DFT results

According to r²SCAN+rVV10, the etch step (*O)3Sn(OH) + HCl(g) → (*O)3SnCl + H2O(g) (HCl replacing OH; Sn in place of the reacting Si atom) on (101)-oriented α-cristobalite SiO2 with 4.9 single surface silanol groups per square nanometer (A_cell = 1.63 nm²) has a calculated gap of the thin slab with its surface states (before the step) of 5.03 eV and a calculated gap of the thin slab with its surface states (after the step, with any gaseous product gone) of 4.92 eV.
At the HSE06-D3(BJ)//r²SCAN+rVV10 level, the reaction O-H* + MgCp2 → O-Mg(C5H5)* + CpH (first ligand exchange) on OH- and H-passivated Si(100)-2×1 with one of each per dimer, lined up on opposite sides of the dimer row (A_cell = 1.18 nm²) (remark: its k-points omit Γ, so the gap may be too wide) shows a calculated gap of the thin slab with its surface states (before the step) of 1.99 eV, a highest occupied level of the slab (before the step, relative to vacuum) of -5.25 eV, a lowest unoccupied level of the slab (before the step, relative to vacuum) of -3.26 eV, a calculated gap of the thin slab with its surface states (at the transition state) of 1.98 eV, a calculated gap of the thin slab with its surface states (after the step, with any gaseous product gone) of 1.94 eV and a highest occupied level of the slab (after the step, with any gaseous product gone, relative to vacuum) of -5.45 eV.